{"formula": "InGaZnO₄ (amorphous, quench rate = 3 K/ps)", "case": "O atom (bonded to 3 In and 1 Ga; 2.82 Å from the defect) at an O vacancy (charge 0; the missing O was bonded to 3 In and 1 Zn; nearest metals Zn at 1.7 Å, In at 1.8 Å, In at 2.6 Å, In at 3.1 Å and In at 3.3 Å)", "xc": "r2SCAN meta-GGA", "remark": "not checked against measurements; a learned potential made the glass; with the core hole its sign may differ", "ΔE_B(O 1s, initial state) with respect to the pristine-film O average [eV]": 0.33, "initial-state chemical shift of the O 1s XPS binding energy from the same atom's defect-free value [eV]": -0.05}